Calculated properties

1. gallium selenide (GaSe), two-dimensional structure: r²SCAN calculated widest gap near the Fermi level 2.461 eV, calculated gap between filled and empty levels 2.461 eV
2. half-Heusler VCoGe, neutral vanadium on the cobalt site, 24-atom supercell: HSE06 calculated widest gap near the Fermi level 0.787 eV, calculated gap between filled and empty levels 0.787 eV